| crystal | case | theory | remark | core-level Al 2p3/2 binding-energy shift (relative to the substrate's own line) [eV] | initial-state part of the Al 2p3/2 shift (relative to the substrate's own line) [eV] | final-state (screening) part of the Al 2p3/2 shift (relative to the substrate's own line) [eV] |
|---|---|---|---|---|---|---|
| clean α-Al2O3(0001) | surface Al atom (bonded to 3 O, and to Cl of the adsorbate; 0.2 Å above the adsorbate-free surface's top heavy atom; one of 3 alike) beside reacted SiHCl3 (split into Cl2HSi (on Al and O) and Cl (on Al)), coverage = 0.73/nm2 | r2SCAN ΔSCF on r2SCAN+rVV10 geometries | its lab check passed, but had no case like this; other products may be lower | 0.27 | -0.03 | 0.30 |